DFT results

With PET-OMAD-S (machine-learned potential), we obtain for the (110) surface of MgAg2Al (space group Fm-3m) (4.6 Å film) a surface energy γ of 0.85 J m⁻².
With MEAM (force field), we obtain for the (001) surface of Fe (space group Fm-3m) (3.4 Å film) a surface energy γ of 2.30 J m⁻². In the lab, Fe (Im-3m) shows a mean surface energy of 1.95 J/m².
With WC, we obtain for a (111)-oriented cubic Ta-Ag compound TaAg₃ surface (space group Pm3̄m, No. 221) (9.6 Å film) a density of electronic states g(E) within roughly 0.2 eV on either side of the Fermi level of 1.568 states/eV per atom.
With r2SCAN, we obtain for a freestanding sheet of WSeTe (remark: doubtful) an electron affinity χ of 4.08 eV.
Calculations on a thin film exposing the (010) face of palladium phosphide Pd₃P (about 7 Å thick) with PBE yield a work function of 4.70 eV.
Calculations on a neutral gallium vacancy (V_Ga) (site 2 of 4) in trigonal gallium aluminum nitride Ga₂AlN₃ (space group P3m1, No. 156) (48-atom cell) with PBEsol yield an average nearest-neighbor outward relaxation at the defect site of 0.190 angstrom and a greatest distance moved by any host atom of 0.244 angstrom.
With EAM (force field), we obtain for monoclinic Pt-Pd compound Pt₄Pd (space group C2/m, No. 12) (remark: without LO-TO splitting) a highest optical phonon frequency at Γ of 183 cm-1.
Calculations on a (001)-oriented orthorhombic zirconium gallium hydride ZrGaH₃ surface (space group Cmcm, No. 63) (8.2 Å film) with PBEsol (remark: doubtful: the cell's symmetry or starting geometry may have kept it from a lower structure) yield a surface energy γ of 0.83 J m⁻².
With PBEsol, we obtain for a neutral silicon vacancy (V_Si) (site 5 of 5) in monoclinic GeSi₅N₈ (space group Pm, No. 6) (28-atom cell) an average nearest-neighbor outward relaxation at the defect site of 0.154 angstrom and a greatest distance moved by any host atom of 0.185 angstrom.
Calculations on fluorine at the oxygen position (F_O) (4-fold site) in rhombohedral Sc₂ZnGeO₆ (space group R3, No. 146) (2.38% F) with PBE yield a unit cell dimension a of 5.252 angstrom, a c-axis length of 14.39 angstrom, a mean dopant-site bond length (CN = 4) of 2.293 angstrom and an atomic volume change ΔΩ/Ω_0 of -0.729 %.
With r2SCAN, we obtain for molybdenum at the tungsten position (Mo_W) in tetragonal tungsten oxide WO₃ (space group P4̄2₁m, No. 113) (1 in 8) a unit cell dimension a of 7.591 angstrom, a c-axis length of 3.898 angstrom, a mean dopant-site bond length (CN = 6) of 1.927 angstrom and an atomic volume change ΔΩ/Ω_0 of 0.119 %.
With PBEsol, we obtain for the (0001) surface of SiGe (space group R-3m) (6.4 Å film, hydrogen-capped) an electron affinity χ of 3.33 eV.
Calculations on a (110)-oriented tetragonal Pb₂SSe surface (space group P4/mmm, No. 123) (6.0 Å film) with PBEsol yield an average nearest-neighbor distance ⟨d_NN⟩ of 2.714 angstrom, a vertical distance between the film's topmost and bottommost nuclei of 2.877 angstrom and a closest atom–atom distance of 2.652 angstrom.
With PBEsol, we obtain for TiWO5 (space group Cc) a unit cell dimension a of 12.49 angstrom, a b lattice parameter of 4.826 angstrom and a c-axis length of 5.435 angstrom.
Calculations on the (001) surface of PdSi (space group P213) (7.3 Å film) with r2SCAN yield a density of electronic states g(E) within roughly 0.2 eV on either side of the Fermi level of 0.301 states/eV per atom.
With PBE+D3(BJ), we obtain for a (101̄0)-oriented cinnabar CdTe surface (5.2 Å film) an electron affinity χ of 4.66 eV. In experiments on CdTe (zinc blende, F-43m), the electron affinity is 4.28 eV (300 K).
With PBE+D3(BJ), we obtain for a freestanding sheet of monoclinic Hf₂SSe₃ (space group C2/m, No. 12) (1 layer) a cleavage energy of 0.41 J m⁻².
Calculations on tin at the aluminum position (Sn_Al) (next to 6 Al and 6 Cu) in η2-AlCu (space group C2/m, No. 12) (1 in 15) with MACE-MPA-0 (machine-learned potential) yield a substitution energy E_sub of 1.14 eV.
Calculations on the (100) surface of TiCrO4 (space group Cmmm) (12.7 Å film) with PBEsol yield a magnetic moment per atom of 0.33 μ_B/atom.
Calculations on rhombohedral HgZnSSe (space group R3m, No. 160) with PBE (remark: doubtful: the gap is so narrow that the bands may be inverted) yield an effective mass of electrons of 0.03 m0.
With LDA, we obtain for neutral antisite cobalt on the silicon sublattice (Co_Si) (4-fold site) in rhombohedral cobalt nickel silicide CoNiSi₄ (space group R3̄m, No. 166) (24-atom cell, from the pure elements) (remark: doubtful: it includes the strain energy of another functional's geometry) an E_f of 1.35 eV.
With r2SCAN+D3(BJ), we obtain for monoclinic gadolinium gallium oxide GdGaO₃ (space group C2/m, No. 12) (remark: doubtful: it includes the strain energy of another functional's geometry) an E_f of -2.91 eV per atom.
With PBEsol, we obtain for a (112̄0)-oriented rhombohedral lithium tantalum niobium oxide Li₂TaNbO₆ surface (space group R3̄, No. 148) (10.3 Å film) an average nearest-neighbor distance ⟨d_NN⟩ of 1.891 angstrom, a vertical distance between the film's topmost and bottommost nuclei of 9.755 angstrom and a closest atom–atom distance of 1.769 angstrom.
With PBE0@PBE, we obtain for the (110) surface of 3C-SiC (space group F-43m) (4.6 Å film, hydrogen-capped) a computed smallest valence-to-conduction band gap at the same k-point of 4.522 eV. Experimentally, bulk SiC (3C, F-43m) has a smallest direct gap of 6.0 eV (298 K).